DFT results

[RPBE on rescaled r2SCAN geometries] hexagonal ruthenium (space group P63/mmc), Mo-F complex (substitutional Mo and off-center substitutional F on two Ru sites), 96-site supercell, pair separation 2.08 Å, lattice-site separation 2.65 Å, 2 common host neighbors, F coordinated by 2 Ru (remark: the same calculation in r2SCAN missed its lab check on indium's pairs in Cu and Ag; may include binding to the vacancy beside F; the interaction reaches far, so further shells and periodic images may matter): binding energy (positive if they attract) = 0.410 eV
[PBEsol ΔSCF on r2SCAN+rVV10 geometries] monoclinic HfO2(-111) hydroxylated to 2.3 bridged and 2.3 terminal OH groups/nm², C atom (in C16H40N4Ta; bonded to N and 3 C) of reacted Ta(NtBu)(NEt2)3 (turned into C16H40N4Ta (with H from the slab, on O)), coverage 0.57 × 10¹⁴ cm⁻² (remark: its lab check passed, but had no case like this; other products may be lower): core-level C 1s binding energy (from the vacuum level of the adsorbate-free surface, calibrated to one measured line) = 290.83 eV
[HISS] interstitial Ge atom close to the interface of HfO2/SiO2 with Si0.75Ge0.25(001) pseudomorphically strained to Si, 2.3 Å into the amorphous SiO2 from interface 4, the lower (001) face of Si0.75Ge0.25 against SiO2, bonded to 3 O at charge +2, bonded to 1 H + 1 O + 1 Si at charge 0 (remark: one site in one model; one charge is only metastable; the same calculation in HSE06 missed its lab check): transition level above valence band of Si0.75Ge0.25 (+2/+1) = -0.03 eV
[DD-r2SCAN] HfZrO4 (space group Pc), Ga on Hf's site next to W on Hf's site, an ordered alloy, in its lowest form at each charge (remark: the supercell may bias an open shell's anisotropy; not checked against measurements): slope of the formation energy with tensile biaxial strain in the (001) plane (charge -1, Fermi level at the valence band top) = 58 meV/%, slope of the formation energy with tensile strain under uniaxial stress along [100] (charge -1, Fermi level at the valence band top) = 21 meV/%
[RPBE] single Si adatom on clean NiAl(110) (remark: not checked against measurements): adsorption energy from the free atom (negative if bound) = -3.915 eV
[LAK ΔSCF on r2SCAN geometries] amorphous In-Zn-O with In:Zn = 1:3, Zn atom (neighbours O at 1.86, 1.89 and 1.94 Å; nearest metal Zn at 3.04 Å; 2.13 Å from the defect) at an O vacancy (charge +2; the missing O was bonded to 1 In and 3 Zn; nearest metals Zn at 2.1 Å, Zn at 2.1 Å, In at 2.5 Å, Zn at 2.8 Å and In at 3.3 Å) (remark: not checked against measurements; a learned potential made the glass; without the cell's charged background, about 0.2 eV higher per unit of positive charge): core-level Zn 2p binding-energy shift (relative to its element's mean in the defect-free film) = 0.90 eV
[DD-PBE0 on HSE06 geometries] beta-silicon nitride (space group P63/m), Re atom occupying a Si lattice site (Re(Si)), charge +1, spin 1, about Cs symmetry, nucleus: Si with 4 N at 1.72 to 1.74 Å, 3.09 Å from the atom with the most spin, mean of 2 alike (remark: the isotropic part lacks core polarization): isotropic ²⁹Si hyperfine coupling a = -11.1 MHz, axial ²⁹Si hyperfine coupling b (A∥ = a + 2b) = -0.86 MHz
[r2SCAN+rVV10] silicon (100) surface in the 2×1 reconstruction with one chlorine atom at each end of every dimer, etch step (*Si)2(*SiCl)SiCl + Cl2(g) → (*Si)2SiCl2 + *SiCl2 (Cl2 breaking the Si-Si dimer bond; biaxially strained by +2%), 1.23 nm² surface cell: length of the new Si-Cl bond in the product (shorter of two) = 2.10 Å, length of the new Si-Cl bond in the product (longer of two) = 2.10 Å
[DFT (r2SCAN)] Mn_i in amorphous HfSiO4, q = 0, mean over supercells (remark: a learned potential made the glass): Bader charge of Mn (at the transition state of migration) = 1.37 e, net spin moment (at the transition state of migration) = 5 μB, distance from Mn to its nearest atom (at the transition state of migration) = 1.95 Å, strain energy of the glass (at the transition state of migration) = 6.89 eV
[r2SCAN+rVV10] a 4-atom W cluster on bare monoclinic ZrO2(-111), unreacted with the surface (remark: this method missed its lab check): energy of the heaped or upright form less the flat-lying form = 0.18 eV
[r2SCAN+rVV10] polar orthorhombic (Pca21) ZrO2 with Ga on 3.12% of the cation sites and V on 3.12% of the cation sites, cell and ions relaxed to zero stress, single Zr30GaVO64 SQS cell, single-domain state, 1 along the long axis, 3 along P measured from the fluorite phase (remark: not checked against measurements): elastic constant C44 = 77 GPa, elastic constant C55 = 71 GPa, elastic constant C66 = 105 GPa
[r2SCAN+rVV10] short-circuited Ru(0001)/ZrO2(111)/Ru(0001) capacitor with a polar Pca2_1 film, 6 cation planes thick, hcp Ru strained to fit the film, abrupt single-domain model, polarization counted from cubic fluorite, with 1/2 F added for each outermost cation at its top interface (remark: not checked against measurements): energy difference between the polarities (polarized up minus down) = -0.36 J/m², voltage on the top electrode that makes both polarities equally stable (to first order) = 0.48 V